## PdSc2Mg2 (No. 139)
HISS results
remark: without LO-TO splitting
highest-frequency Γ mode without LO–TO splitting: 271 1/cm

## lithium niobite (No. 194)
r2SCAN+D3(BJ)-ATM results
remark: without LO-TO splitting
highest-frequency Γ mode without LO–TO splitting: 721 1/cm

## Ni2CoMn3 (No. 47)
PBEsol results
remark: not the ground state; without LO-TO splitting
highest-frequency Γ mode without LO–TO splitting: 288 1/cm

## ordered ZrTiGe0.5Si0.5 (No. 99), +2% biaxial strain in (001), no Poisson relaxation
HSE06 results
remark: without LO-TO splitting
highest-frequency Γ mode without LO–TO splitting: 332 1/cm

## Pt2AgSi (No. 12)
MACE-MPA-0 (machine-learned potential) results
remark: without LO-TO splitting
highest-frequency Γ mode without LO–TO splitting: 360 1/cm

## YTlTe2 (No. 160), at the lattice parameters of TlBiTe2
r²SCAN results
remark: without LO-TO splitting
highest-frequency Γ mode without LO–TO splitting: 168 1/cm

## ZrSrSb (No. 139)
MACE-MPA-0 (machine-learned potential) results
remark: without LO-TO splitting
highest-frequency Γ mode without LO–TO splitting: 139 1/cm

## Cr2NbC2 (No. 166)
PBEsol results
remark: without LO-TO splitting
highest-frequency Γ mode without LO–TO splitting: 628 1/cm

## In2TlCsI4 (No. 10), [010] axis strained uniaxially by -1%
r²SCAN results
remark: without LO-TO splitting
highest-frequency Γ mode without LO–TO splitting: 77 1/cm

## Ga2V2Y (No. 139), at 10 GPa
HISS results
remark: without LO-TO splitting
highest-frequency Γ mode without LO–TO splitting: 304 1/cm

## ordered Ti0.5Zr1.5Ga (No. 42)
PBEsol results
remark: without LO-TO splitting
highest-frequency Γ mode without LO–TO splitting: 253 1/cm

## AuLaSe2 (No. 12), at the lattice parameters of LaAuS2
r²SCAN results
remark: without LO-TO splitting
highest-frequency Γ mode without LO–TO splitting: 289 1/cm